Calculated properties

fluorinated m-HfO2(001) with 7.6 bridging F/nm², O atom (bonded to C; one of 4 alike) of intact adsorbed Mo(CO)6, coverage 0.95 per nm² by r2SCAN+rVV10 (remark: one of several forms of this termination; the surface is metastable, as it has a lower form) -> bond length O-C 1.14 Å, height above the adsorbate-free surface's top heavy atom 3.8 Å